First-principles data

tetragonal P42/nmc Hf0.5Zr0.5O2 with Y and Ta substituting 3.12% and 3.12% of the cations, respectively, unstressed, disorder represented by a single Hf15Zr15YTaO64 quasirandom cell; GGA-PBEsol (remark: the same calculation in r2SCAN+rVV10 missed its lab check); relative energy with respect to the ferroelectric Pca2_1 phase: 45.8 meV per formula unit
Be-doped tetragonal (P42/nmc) HfO2 with Be on 6.25% of cation sites and compensating vacancies on 3.12% of O sites, unstressed, disorder represented by a single Hf30Be2O62 quasirandom cell; HSE06 on r²SCAN+rVV10 geometries (remark: the same calculation in r2SCAN+rVV10 missed its lab check; the tetragonal cell is distorted, and is tetragonal only on average); relative energy with respect to the ferroelectric Pca2_1 phase: -15.6 meV per formula unit